Calculated properties

| crystal | system | theory | remark | barrier to pass through the sheet from its deepest physisorption well [eV] |
|---|---|---|---|---|
| one NO molecule on free-standing 1L h-BN with a double-ring V10 pore, its 8 pore-edge atoms each carrying one H | after relaxation the defect differs on its two sides, one called upper | RPBE-D3(0) on r2SCAN+rVV10 geometries | r2SCAN+rVV10 missed its lab check on the few such cases measured; partly strain, at r2SCAN+rVV10's lattice constant | 0.062 |